With mBJ, we obtain for MgTiO3 (space group C2/m) a calculated band gap of 4.40 eV. As measured, MgTiO3 (R-3) has a band gap of 3.7 eV (298 K).

Calculations on tetrataenite (NiFe) ((001) biaxial strain, ε∥ = +1%, ε⊥ = 0) with r2SCAN yield a calculated band gap of 0.00 eV.